First-principles data

Crystal & Symmetry & Functional & Shear modulus (Hill average) [GPa] & Young's modulus (Hill average) [GPa] & Poisson's ratio (Hill average) & Longitudinal speed of sound in a polycrystal [km/s] & Transverse speed of sound in a polycrystal [km/s] & Elastic Debye temperature [K] \\
\hline
MoCoB2 & Pnma, #62 & SevenNet-l3i5 (machine-learned potential) & 83.97 & 230.6 & 0.373 & 7.239 & 3.257 & 520.9 \\